PBEsol gives Ga5AlN6 [R3, #146] a volume of 11.2 Å³/atom.
PBE predicts that ZrTaGe2 [Pmmm, #47] has a volume of 18.1 Å³/atom.
PBEsol gives VHf2Se6 [P-3m1, #164] a density of states within about 0.2 eV of the Fermi level of 0.304 states/eV per atom, a spin polarisation near the Fermi level of 63.48 % and a largest spin moment on one atom of 1.245 μB.
PBE gives TiWO5 [Pmn21] (+1.6% biaxial strain in the (001) plane, other dimensions held) a hole mass (harmonic mean over directions) of 2.295 m_e, an energy relative to the unstrained cell of 5.860 meV/atom and a mean in-plane stress, positive in tension of 4.087 GPa.